Computed values

Crystal  Symmetry  System  Method  Remark  Formation energy [eV per atom]  lab value
intermetallic Rh3Co4Ni  Pm  -  PBEsol  -  0.07  -
sodium silver gold selenide (Na2AgAuSe2)  P-6m2  -  r2SCAN  -  -0.67  -
SnPt4S3Se7  P3m1  -  r2SCAN+D3(BJ)  -  -0.44  -
intermetallic ScRhNiSn  F-43m  -  PET-OMat-S (machine-learned potential)  -  -0.67  -
MnAu8Cu2  C2/m  -  PET-OMat-S (machine-learned potential)  -  -0.06  -
Ge5MoRh4  P4/mmm  -  SCAN  doubtful: it includes the strain energy of another functional's geometry  -0.26  -
intermetallic LiCd3Ta2Pd18  I4mm  -  HSE06  -  -0.50  -
intermetallic Y2Ni4In3  P-3m1  -  AM05  doubtful: it includes the strain energy of another functional's geometry  -0.34  -
Hf3Cr2C2N3  R3m  -  r2SCAN  doubtful: it includes the strain energy of another functional's geometry  -1.14  -
magnesium mercury cadmium sulfide (MgHgCdS3)  P3m1  -  WC  -  -0.73  -
SnCd4SeTe4  I4/mmm  -  PET-MAD-S 1.6 (machine-learned potential)  -  -0.42  -
Cs2MnF2I4  I4/mmm  -  PBEsol  -  -1.58  -
sodium beryllium arsenide (NaBeAs)  P4/nmm  -  HSE06  -  -0.48  -
intermetallic Li6Cu2In  Immm  -  r2SCAN+rVV10  doubtful: it includes the strain energy of another functional's geometry  -0.06  -
lead cadmium chloride (Pb2CdCl6)  P-31m  -  rev-vdW-DF2  -  -1.24  -
SiGeSb2Se6  R-3  R-3 order with 0% unlike pairs  r2SCAN+rVV10  doubtful: it includes the strain energy of another functional's geometry  -0.32  -
lead zinc tin sulfide (Pb2ZnSn3S6)  C2/m  -  PET-MAD-S 1.6 (machine-learned potential)  -  -0.56  -
titanium gallium oxide (Ti7Ga2O6)  C2/m  -  r2SCAN  -  -2.36  -
MgAg2TeSe4  Imma  Imma order with 62% unlike pairs  SCAN+rVV10  doubtful: it includes the strain energy of another functional's geometry  -0.37  -
barium orthogermanate (Ba2GeO4)  I4/mmm  -  PBEsol  -  -2.43  -
magnesium lithium phosphide (MgLiP)  P4/nmm  -  LDA  -  -0.74  -
UB12  Fm-3m  -  r2SCAN-L  -  -0.28  formation enthalpy = -433.2 kJ/mol (298 K)
LiGe2P3  Cm  -  MS2  doubtful: it includes the strain energy of another functional's geometry  -0.14  -
TaNbMn  Imma  -  SevenNet-l3i5 (machine-learned potential)  -  0.01  -
ordered Mg0.75Zn0.25Ge2O5  Pm  -  r2SCAN  -  -2.03  -
K4IrS4  C2/m  -  PBEsol  not the ground state  -0.74  -
calcium aluminum niobium oxide (Ca2AlNbO6)  Fm-3m  -  WC  doubtful: it includes the strain energy of another functional's geometry  -3.13  -
Ge3Si4C5  P3m1  -  HSE06  doubtful: it includes the strain energy of another functional's geometry  0.69  -
tantalum vanadium platinum selenide (TaVPt2Se8)  P-1  -  SCAN+rVV10  doubtful: it includes the strain energy of another functional's geometry  -0.58  -
osmium oxide (Os4O5)  Cmcm  -  PBEsol  -  -0.14  -
intermetallic MoPt2  P6/mmm  -  TPSS  doubtful: it includes the strain energy of another functional's geometry  -0.19  -
intermetallic CoCu11  C2/m  -  r2SCAN  -  0.04  -